First-principles data

Ru2CuAl3 (Cmmm) / DFT (LDA) / density of states N(E) averaged over approximately EF ± 0.2 eV: 0.315 states/eV per atom
A-lanthanum(III) oxide, (10-10)-plane biaxial strain: +2.4% / DD-r²SCANH / calculated direct gap Eg,dir: 6.131 eV; vs expt.: La2O3 (C-form, Ia-3): optical gap = 5.6 eV (film, onset of strong absorption, UV absorption edge)